Simulation summary

Q: What does HSE06 give for double perovskite NaLa2RuO6?
A: The band gap narrowing due to parallel spin alignment (HSE06) is 0.27 eV and the FM-state bandgap (HSE06) is 2.46 eV.